HSE06 on r2SCAN geometries predicts that an O atom (bonded to 1 In and 2 Ga; 2.99 Å from the defect) at an O vacancy holding one H (charge -1; as H on metal; the missing O was bonded to 1 In, 1 Ga and 1 Zn; nearest metals In at 2.0 Å, Zn at 2.0 Å, Ga at 2.0 Å, Ga at 3.0 Å and Zn at 3.7 Å) in a-InGaZnO₄ (low density, 4.75 g/cc) (remark: such values missed their lab check; a learned potential made the glass; it may ionize in a larger cell; metals trap two of the electrons, and in HSE06 such forms are almost never as stable as charge +1) has a ¹⁷O quadrupole coupling constant (C_Q) of 5.22 MHz.